Computed values

- tetragonal strontium iron lead oxide (SrFe2PbO6) (P4/mmm): MACE-MPA-0 (machine-learned potential) single-crystal elastic constant C44 88.49 GPa, Hill-averaged Poisson ratio 0.302, aggregate compressional wave velocity V_P 6.232 km/s, transverse wave speed c_T in a polycrystalline solid 3.318 km/s, Debye characteristic temperature from elastic data 478.6 K
- monoclinic W3MoS2Se6 (Pm), +4.5% strain applied along the [010] axis: GW (G0W0 from PBE) calculated smallest direct gap 1.596 eV
- cubic Co-Pt compound CoPt (Pm-3m): WC net magnetization 1.2 Bohr magnetons per atom; vs expt.: CoPt (CuAu type, P4/mmm): saturation moment per atom = 1 μB (0 K, ordered state)
- orthorhombic Mn-Fe-Cu-In compound MnFe2Cu2In (Cmc21): GGA-PBE mean atomic volume 14 Å3/atom
- NdZn2Ge2 (I4/mmm), at 0.5 GPa: MACE-MPA-0 (machine-learned potential) mean atomic volume 19 Å3/atom
- tetragonal zinc germanium arsenide (P-4m2): GGA-PBE (remark: doubtful) electronic DOS in a window of about ±0.2 eV centered on the Fermi energy 0.068 states/eV per atom
- Ba2ScNbO6 (P4/mmm): GGA-PBEsol E_form -3.2 eV/atom
- orthorhombic nickel zinc gallium antimonide (Ni3Zn3GaSb) (Amm2), 8 GPa: GGA-PBE electronic DOS in a window of about ±0.2 eV centered on the Fermi energy 0.379 states/eV per atom
- Zn2PBr, 2D form, uniaxial strain ε_xx = -1.5%, x ∥ shortest lattice vector: GGA-PBEsol E_strain 1.470 meV atom⁻¹, σ_2D (uniaxial, tensile positive) -0.834 N/m
- hexagonal niobium chromium nitride (Nb2CrN3) (P-6m2): GGA-PBEsol electronic DOS in a window of about ±0.4 eV centered on the Fermi energy 0.445 states/eV per atom
- trigonal titanium tantalum niobium nitride (TiTa2Nb3N6) (P3m1), (0001) plane strained biaxially by +1.6%: r2SCAN meta-GGA electronic DOS in a window of about ±0.4 eV centered on the Fermi energy 0.295 states/eV per atom, E_strain 12.66 meV atom⁻¹, average of the two in-plane principal stresses (tension taken as positive) 11.57 GPa
- CaGa2P2 (P63/mmc), +2.4% biaxial strain in the (0001) plane, other dimensions held: HSE06@PBE (remark: doubtful: the step to a band edge, which was taken from another method's bands, may not hold here) calculated band gap 0.6 eV